Simulation summary

- silver at a Σ5 coincidence-site-lattice symmetric tilt boundary in fcc Ir, (310) plane and [001] tilt axis, substitutional (Ir replaced), solute loading 1.07 atoms per nm²: PBEsol + Landauer transport (remark: the same calculation in r2SCAN missed its lab check on pure metals' clean boundaries; may not be converged) solute-induced increase in specific grain boundary resistance -0.007 fΩ m², specific resistance 0.777 fΩ m², mean reflection coefficient for electrons 61.5 %, areal Landauer conductance 0.7921 ×10¹⁵ S/m²
- S at the Σ3 (112) coherent twin (symmetric tilt about [1-10]) in bcc W, substitutional (W replaced), solute loading 1.36 atoms per nm²: r2SCAN + Landauer transport (remark: this method missed its lab check on pure metals' clean boundaries; the functionals differ widely on the added resistance; may not be converged) solute-induced increase in specific grain boundary resistance 0.176 fΩ m², specific resistance 1.17 fΩ m², mean reflection coefficient for electrons 49.5 %, areal Landauer conductance 0.4230 ×10¹⁵ S/m²